Computed values

DFT (PBEsol) predicts that Cu3Si (space group Pm-3m) has a mean density of states in a window of roughly ±0.2 eV centred on E_F of 0.284 states/eV per atom and an average band velocity magnitude at E_F of 9.893 10⁵ m/s. vdW-DF-cx predicts that the (110) surface of inverse Heusler Mn2CoSb (8.3 Å film) (remark: doubtful: the run may have ended in a false, metastable or unconverged electronic or spin state) has a mean density of states in a window of roughly ±0.2 eV centred on E_F of 1.104 states/eV per atom, a spin polarization near the Fermi level of -12.45 % and a maximum site-projected spin moment of 3.483 μB. r2SCAN meta-GGA predicts that the (10-10) surface of Co3AuSn2 (space group P-3m1) (11.2 Å film) has a mean density of states in a window of roughly ±0.2 eV centred on E_F of 0.573 states/eV per atom, a spin polarization near the Fermi level of -32.17 % and a maximum site-projected spin moment of 1.971 μB. r2SCAN meta-GGA predicts that the (0001) surface of Au2ZnGa2 (space group P-3m1) (15.8 Å film) has a mean density of states in a window of roughly ±0.2 eV centred on E_F of 0.304 states/eV per atom.